monoclinic HfO₂ (space group P2₁/c, No. 14), Os_{Hf} center, total magnetization (μB): 1 for q = -3, 0 for q = -4, metastable minimum for q = -3 | DD-r2SCAN + one-dimensional multiphonon theory with HSE06 coupling (remark: one charge is never the lowest (negative U); the repulsion is overstated; such values missed their lab check badly, and real capture can be far faster) | electron capture cross-section σn at 300 K via direct multiphonon emission, defect charge q = -3 before capture: 6.1e-22 cm²